Calculated properties

We ran PBEsol on a two-dimensional (2D) nanosheet of ordered Zr0.75Ti0.25S2 and found that its electron affinity is 5.6 eV.
When a cubic Na2KSb(110) slab in #225 (13.6 Å slab) is calculated with PBEsol, the electron affinity is 2.9 eV. As measured, Na2KSb (cubic, Fm-3m) has an electron affinity of 1 eV (p-type photocathode).
When a monoclinic Cd2BaCs2Se4(010) slab in #12 (8.9 Å slab) is calculated with r²SCAN, the electron affinity is 2.5 eV.
We ran r2SCAN+rVV10 on the (100) surface of Y2MnAsO8 in I-4m2 (3.5 Å film) and found that its electron affinity is 4.5 eV.
When a hexagonal MoZnN2(11-20) slab in #194 (4.3 Å slab) is calculated with r2SCAN+rVV10, the electron affinity is 4.2 eV.
When a tetragonal ordered Cd0.5Zn0.5S(100) slab in #115 (5.9 Å slab) is calculated with HSE06, the electron affinity is 3.5 eV.
When a tetragonal ordered CdS0.2Se0.8(100) slab in #82 (9.5 Å slab) is calculated with HSE06, the electron affinity is 4.5 eV.
When a monoclinic ZrInAgTe3(010) slab in #11 (8.2 Å slab) is calculated with mBEEF, the electron affinity is 4.4 eV.
When the (100) surface of MgZnSe2 in Pmn21 (10.2 Å film) is calculated with r2SCAN+D3(BJ), the electron affinity is 3.4 eV.
When a rhombohedral ordered Cd0.8Zn0.2O(11-20) slab in #160 (5.2 Å slab) is calculated with r²SCAN, the electron affinity is 4.5 eV.
We ran LDA on an orthorhombic bismuth fluoride(110) slab in #63 (13.7 Å slab) and found that its electron affinity is 3.2 eV.
When a tetragonal AgRaSF(100) slab in #129 (6.4 Å slab) is calculated with HSE06, the electron affinity is 1.9 eV.